First-principles data

Formula	Symmetry	Functional	Result
CuGa3Sc4	No. 166	r²SCAN	interband ε2 (3 eV) 15; interband ε2 (5 eV) 8.9
Cu12Ge3Zn	No. 123	r²SCAN	interband ε2 (0.5 eV) 89; interband ε2 (0.75 eV) 56; interband ε2 (1 eV) 45; interband ε2 (1.25 eV) 23; interband ε2 (1.5 eV) 12; interband ε2 (2 eV) 5.7